Calculated properties

With B2GP-PLYP-D3(BJ)//ωB97X-D3(BJ), we obtain for the electron-induced heterolytic cleavage IF2 → IF⁺ + F⁻ in the gas phase (remark: not checked against measurements) a thermochemical onset at 0 K of 9.08 eV. With harmonic transition-state theory on optB88-vdW//rev-vdW-DF2, we obtain for the reaction TiCl4* + SiI3* → TiCl3* + SiClI3* on Si-terminated C49-TiSi2(021) (axes a < c < b) (remark: the same calculation in rev-vdW-DF2 missed its lab check on barriers; the surface itself rearranges; an adsorbate has partly split; close to its periodic image, so may depend on the cell's size; DFT didn't follow the whole path) a log10 k_fwd (s⁻¹ per site, unit coverages) at 200 °C of 8.4, a log10 k_fwd (s⁻¹ per site, unit coverages) at 300 °C of 9.0 and a log10 k_fwd (s⁻¹ per site, unit coverages) at 400 °C of 9.4.